formula & space group & method & result \\
\hline
RhPdZnIn & Pmmm, orthorhombic & r²SCAN & elastic constant C$_{11}$ 202 GPa; elastic constant C$_{12}$ 149 GPa; elastic constant C$_{13}$ 141 GPa; elastic constant C$_{22}$ 248 GPa; elastic constant C$_{23}$ 101 GPa; elastic constant C$_{33}$ 241 GPa \\
HfRh$_{5}$Al$_{4}$ & P4/mmm, tetragonal & r²SCAN & elastic constant C$_{11}$ 377 GPa; elastic constant C$_{12}$ 106 GPa; elastic constant C$_{13}$ 138 GPa; elastic constant C$_{33}$ 368 GPa; elastic constant C$_{44}$ 101 GPa; elastic constant C$_{66}$ 97.6 GPa \\